Calculated properties

With r²SCAN, we obtain for Ti4Ta2WMo2 [P-1, no. 2] an electric field gradient Vzz at Ta of -4.17 ×10²¹ V/m², a ηQ(Ta) of 0.69, a Ta quadrupolar coupling constant CQ (absolute value) of 320 MHz, a highest zero-field quadrupole resonance frequency of the Ta nuclei of 65.0 MHz, an electric field gradient Vzz at W of -7.74 ×10²¹ V/m² and a ηQ(W) of 0.74.

With r2SCAN+rVV10, we obtain for Rb2CaSnBr6 [P2_1/c, no. 14] an electric field gradient Vzz at Rb of -1.33 ×10²¹ V/m², a ηQ(Rb) of 0.19, a Rb quadrupolar coupling constant CQ (absolute value) of 4.29 MHz, a highest zero-field quadrupole resonance frequency of the Rb nuclei of 2.16 MHz, an electric field gradient Vzz at Ca of 0.36 ×10²¹ V/m² and a ηQ(Ca) of 0.58.

Calculations on K2FeC4O4 [Fddd, no. 70] with r²SCAN yield an electric field gradient Vzz at C of -5.62 ×10²¹ V/m², a ηQ(C) of 0.12, an electric field gradient Vzz at O of 2.70 ×10²¹ V/m², a ηQ(O) of 0.31, an O quadrupolar coupling constant CQ (absolute value) of 1.67 MHz and a highest zero-field quadrupole resonance frequency of the O nuclei of 0.493 MHz.

Calculations on Ag8TeCl6 [R-3, no. 148] with r²SCAN yield an electric field gradient Vzz at Te of 20.8 ×10²¹ V/m², a ηQ(Te) of 0.00, an electric field gradient Vzz at Cl of 6.04 ×10²¹ V/m², a ηQ(Cl) of 0.45, a Cl quadrupolar coupling constant CQ (absolute value) of 11.9 MHz and a highest zero-field quadrupole resonance frequency of the Cl nuclei of 6.16 MHz.

With r²SCAN, we obtain for Ni5CoSe8 [F-43m, no. 216] an electric field gradient Vzz at Co of 0.00 ×10²¹ V/m².

With r2SCAN+rVV10, we obtain for Cs2RbK3H6 [C2/m, no. 12] an electric field gradient Vzz at Cs of -7.48 ×10²¹ V/m², a ηQ(Cs) of 0.22, a Cs quadrupolar coupling constant CQ (absolute value) of 0.621 MHz, a highest zero-field quadrupole resonance frequency of the Cs nuclei of 0.132 MHz, an electric field gradient Vzz at Rb of -3.18 ×10²¹ V/m² and a ηQ(Rb) of 0.53.

Calculations on CaV4O10 [Pmm2, no. 25] with r2SCAN+U yield an electric field gradient Vzz at Ca of -3.17 ×10²¹ V/m², a ηQ(Ca) of 0.03, a Ca quadrupolar coupling constant CQ (absolute value) of 3.13 MHz and a highest zero-field quadrupole resonance frequency of the Ca nuclei of 0.670 MHz.

With r²SCAN, we obtain for La2Co2Al [Cmmm, no. 65] an electric field gradient Vzz at La of 13.0 ×10²¹ V/m², a ηQ(La) of 0.71, a La quadrupolar coupling constant CQ (absolute value) of 64.9 MHz, a highest zero-field quadrupole resonance frequency of the La nuclei of 13.2 MHz, an electric field gradient Vzz at Co of -3.46 ×10²¹ V/m² and a ηQ(Co) of 0.38.

With r²SCAN, we obtain for Tl3AgBe2F8 [P-3m1, no. 164] an electric field gradient Vzz at Ag of -3.77 ×10²¹ V/m², a ηQ(Ag) of 0.00, an electric field gradient Vzz at Be of -0.166 ×10²¹ V/m², a ηQ(Be) of 0.00, a Be quadrupolar coupling constant CQ (absolute value) of 0.212 MHz and a highest zero-field quadrupole resonance frequency of the Be nuclei of 0.106 MHz.

With r2SCAN+rVV10, we obtain for Rb2MgU2Se6 [C2/m, no. 12] an electric field gradient Vzz at Rb of -5.08 ×10²¹ V/m², a ηQ(Rb) of 0.06, a Rb quadrupolar coupling constant CQ (absolute value) of 16.4 MHz, a highest zero-field quadrupole resonance frequency of the Rb nuclei of 8.20 MHz, an electric field gradient Vzz at Mg of -0.24 ×10²¹ V/m² and a ηQ(Mg) of 0.29.

With r²SCAN, we obtain for SrSn2 [R-3m] an electric field gradient Vzz at Sr of -3.00 ×10²¹ V/m², a ηQ(Sr) of 0.00, a Sr quadrupolar coupling constant CQ (absolute value) of 22.2 MHz, a highest zero-field quadrupole resonance frequency of the Sr nuclei of 3.69 MHz, an electric field gradient Vzz at Sn of -12.6 ×10²¹ V/m² and a ηQ(Sn) of 0.00.

With r²SCAN, we obtain for V4AlSnC2 [P-6m2, no. 187] an electric field gradient Vzz at Al of -3.80 ×10²¹ V/m², a ηQ(Al) of 0.00, an Al quadrupolar coupling constant CQ (absolute value) of 13.5 MHz, a highest zero-field quadrupole resonance frequency of the Al nuclei of 4.04 MHz, an electric field gradient Vzz at Sn of -26.0 ×10²¹ V/m² and a ηQ(Sn) of 0.00.

With r²SCAN, we obtain for NiRhPt2 [P4/mmm, no. 123] an electric field gradient Vzz at Ni of 1.04 ×10²¹ V/m², a ηQ(Ni) of 0.00, a Ni quadrupolar coupling constant CQ (absolute value) of 4.08 MHz, a highest zero-field quadrupole resonance frequency of the Ni nuclei of 2.04 MHz, an electric field gradient Vzz at Rh of -1.14 ×10²¹ V/m² and a ηQ(Rh) of 0.00.

Calculations on Cu3Au-type ZrPt3 with r²SCAN yield an electric field gradient Vzz at Zr of 0.00 ×10²¹ V/m².

Calculations on MgGa4 [Imma, no. 74] with r²SCAN yield an electric field gradient Vzz at Mg of 0.70 ×10²¹ V/m², a ηQ(Mg) of 0.55, a Mg quadrupolar coupling constant CQ (absolute value) of 3.38 MHz and a highest zero-field quadrupole resonance frequency of the Mg nuclei of 0.962 MHz.

With r²SCAN, we obtain for KAcW2O8 [C2/m] an electric field gradient Vzz at K of -1.55 ×10²¹ V/m², a ηQ(K) of 0.01, a K quadrupolar coupling constant CQ (absolute value) of 2.27 MHz, a highest zero-field quadrupole resonance frequency of the K nuclei of 1.13 MHz, an electric field gradient Vzz at Ac of 9.26 ×10²¹ V/m² and a ηQ(Ac) of 0.22.